DFT results

Crystal, Symmetry, Case, Functional, Remark, Result
HF2⁻-induced splitting of the Hf–O bond in a water-solvated hafnium silicate cluster (HfF3-OSi(OH)3), -, "3 added explicit waters, c(etchant) = 1 mol/L, via initial addition of the new group to the metal", ωB97M-V/SMD//B3LYP-D4, "this method missed its lab check; the change with temperature is unreliable; the metal has fewer neighbors than in many solids, so may react far more easily than its film; the metal may hold too few waters; ωB97M-V's barriers on metals are below measured ones; forms with a further bridge, which can be much lower, were left out", "ΔG‡ at 80 °C (maximum rise in G from the reactants or any prior minimum) 40.1 kJ/mol; log10 k (Eyring, per bond, k in s⁻¹, 80 °C, 1 M etchant) 6.9"
organosilicate glass (SiCOH) with CH3/Si = 1 (Si22C22O33H66 model), -, "reaction Si-CH3 + NH3 → Si-NH2 + CH4 of one molecule with one Si-CH3 bond, one typical bond, r = 1.84 Å, θ(Si–C–X) = 109°/111°/113°, nearest neighbors of attacked Si: 3 O and 1 C, of leaving C: 3 H and 1 Si", transition-state theory on r²SCAN+rVV10, not checked against measurements; the glass is a bond-switching model; other bonds change too; no tunnelling or back reaction, log10(r/s⁻¹) for the per-bond rate r at 400 °C and an equilibrium gas pressure of 1 bar -11.1; log10(r/s⁻¹) for the per-bond rate r at 900 °C and an equilibrium gas pressure of 1 bar -3.8
O vacancy near the amorphous SiO2/amorphous InGaZnO4 interface (model 2), -, "at a depth of 0.5 Å in amorphous InGaZnO4 from interface 2, with 2 In and 1 Si nearest neighbors", HSE06, one site in one model; one charge is only metastable; the glass itself may hold the carrier; the defect moves or rebonds away from this site; not converged with the cell's size; a lower structure may be missing; this method missed its lab check, "thermodynamic charge-state transition energy (+2/0) measured from the valence band top of amorphous InGaZnO4 3.15 eV; thermodynamic transition level (+2/0), energy below the conduction band minimum of amorphous InGaZnO4 -0.53 eV; thermodynamic charge-state transition energy (+2/0) measured from the valence band top of amorphous SiO2 3.88 eV; thermodynamic transition level (+2/0), energy below the conduction band minimum of amorphous SiO2 3.59 eV"
polar Pca2₁ Hf0.5Zr0.5O2 containing Ni on 6.25% of cation sites together with compensating O-site vacancies on 3.12% of O sites, -, "fully relaxed, one Hf15Zr15Ni2O62 SQS, uniform switching through the tetragonal P4_2/nmc structure", HSE06 on r²SCAN+rVV10 geometries, the tetragonal structure is distorted, calculated bandgap (at the transition state) 4.77 eV
Si0.5Ge0.5(100)-2×1 with 1 ML of H (one on every dimer atom), -, "O atom (in C5H9O2; bonded to C, and to Si of the surface; accepting an H bond from O) of reacted acetylacetone (enol) (turned into C5H9O2 (with H from the slab, on Si)), surface coverage 0.82 nm⁻²", r²SCAN ΔSCF on r²SCAN+rVV10 geometries, one random arrangement of the alloy; other products may be lower, O 1s core-electron binding energy (CEBE) from the adsorbate-free substrate's vacuum level on a scale anchored to one measured line 536.32 eV
bare Ru(0001), -, "tetrakis(dimethylamido)hafnium adsorbed on a full inhibitor layer of acetic acid (bound by AcOH → C2H3O2* + ½ H2; 7.6 per nm²), 1.57 nm² cell, gas at 10 Pa", transition-state theory on r²SCAN+rVV10, not checked against measurements; with estimated vibrations, "log10 of the fractional coverage of physisorbed or chemisorbed intact molecules in equilibrium with the gas at 250 °C, not counting reactions -10.5"
amorphous InGaZnO4 of low density (5.24 g/cm³), -, "Zn atom (neighbours O at 1.84, 1.86 and 1.87 Å; nearest metal Ga at 3.04 Å; 2.29 Å from the defect) at an O vacancy (charge +2; the missing O was bonded to 1 In and 3 Zn; nearest metals In at 2.2 Å, Zn at 2.3 Å, Zn at 2.4 Å, Zn at 2.5 Å and Ga at 3.6 Å)", r2SCAN, "not checked against measurements; a learned potential made the glass; includes a lasting rearrangement of the glass; without the cell's charged background, about 0.2 eV higher per unit of positive charge; with the core hole its sign may differ", "ΔEB(Zn 1s, initial state) with respect to the pristine-film Zn average 0.39 eV; initial-state Zn 1s core-level shift (CLS) from the same atom's binding energy in the pristine structure 0.88 eV"
Au, Fm-3m, Mg on Au's site at the top of the slip by 1/6[11-2] on (111), RPBE on r²SCAN geometries, not checked against measurements, segregation energy at the site closest to the fault plane (negative = bound) 0.027 eV; segregation energy at the lowest-energy site near the fault (negative = bound) -0.009 eV